Calculated properties

Within LAK on r2SCAN geometries, an In atom (neighbours O at 2.11, 2.12, 2.12, 2.22 and 2.25 Å; nearest metal Zn at 3.07 Å; 3.85 Å from the defect) at an O vacancy holding one H (charge 0; as H on metal; the missing O was bonded to 1 In and 3 Zn; nearest metals Zn at 1.7 Å, Zn at 2.0 Å, Zn at 2.2 Å, In at 2.7 Å and Zn at 3.2 Å) in amorphous indium zinc oxide with an atomic In:Zn ratio of 1:5 (remark: a learned potential made the glass) is found to have a s-projected atomic spin population (PAW sphere) of 0.002 electrons, a p-projected spin density integrated over the atomic PAW sphere of 0.003 electrons and a d-orbital spin population in the atom's PAW sphere of 0.001 electrons.